DFT results

1. AuNi4La2Sb3 (P-4m2, No. 115): r2SCAN cell volume per atom 19.8 A^3/atom
2. Pd7Mg3As4 (C2/m, No. 12): r2SCAN CIELAB lightness 77, a* (CIELAB colour) 4, CIE b* 4, CIELAB chroma C* 6